Computed values

## Ga6AlInAs6Sb2 (space group Pm)
DFT-PBEsol results
ΔH_mix relative to Ga3AlAs3Sb (R3m) and Ga3InAs3Sb (R3m): -1.675 meV/atom